Computed values

crystal, system, theory, remark, result
"amorphous Si₄₀O₇₀ (SiOₓ, x = 1.75)", "reaction Si-O + HBr → Si-Br + H-O of one molecule with one Si-O bond, one Si–O–Si linkage of 129° picked for low TS energy, reacting bond 1.63 Å, with 3 O and 1 Si on the attacked Si and 2 Si on the leaving O", r2SCAN+rVV10, not checked against measurements; the glass is a bond-switching model, energy of the molecule beside the bond before it reacts (relative to the free gas and the empty glass) -0.43 eV
heavily doped BAs (F-43m) with 1.56% substitution of As by Te ([Te] = 5.7×10²⁰ cm⁻³), "periodic dopants in charge state q = 0, undoped lattice parameters from r2SCAN, w/o SOC", HSE06 on r2SCAN geometries, not checked against measurements, Fermi level above the conduction band edge 0.200 eV
"reaction of 1,3-cyclohexadiene (chd*) to cyclo[CH₂CHCHCHCHCH]* + H* on Cl-covered Rh(111) with 6.0 Cl per nm²", "1.01 nm² cell, chd: 1,3-cyclohexadiene", optB88-vdW//rev-vdW-DF2, "the same calculation in rev-vdW-DF2 missed its lab check on clean surfaces' barriers; the layer rearranges into a higher form than its reference, and a lower one may exist; any barrier to entering the layer is left out", energy of the transition state relative to the gas-phase reactant -0.87 eV
ZnSnO₃ in non-crystalline form, "reaction Sn-O + H2 → Sn-H + H-O of one molecule with one Sn-O bond, single typical site, bond length 2.09 Å, target Sn coordination: 6 O, leaving O coordination: 2 Sn and 1 Zn, angles to the bond at O: 98°, 108°", transition-state theory on r2SCAN+rVV10, not checked against measurements; a learned potential made the glass; other bonds change too; may be several orders of magnitude too high; the search is unsure in glasses with a metal; reducing the cations instead may be far more favourable; no tunnelling or back reaction, "log10 of the rate constant in s⁻¹ (once the molecule is beside the bond, 25 °C) -8.6; log10 of the rate per bond in s⁻¹ (in equilibrium with the gas at 1 bar, 25 °C) -30.1"